| crystal | symmetry | method | result |
|---|---|---|---|
| LiCu2SbS4 | I-42m | DFT-r2SCAN | ρ 3.97 g/cm3; signed distance to the hull of all other phases (positive above) 14 meV atom⁻¹; atomization energy per atom 3.50 eV/atom |
| Ti2ZnGa3 (130) surface | Cmmm | DFT-r2SCAN | surface energy σ 1.7 J/m2 |
| ScAg2Ga | Fm-3m | DFT-r2SCAN | average volume per atom 18 Å³/atom |
| Ce3Pd3Bi4 | I-43d | r2SCAN+rVV10 | ρ 10.34 g/cm3; signed distance to the hull of all other phases (positive above) 12 meV atom⁻¹; atomization energy per atom 4.54 eV/atom; total density of states (TDOS) at EF 0.86 per eV per atom |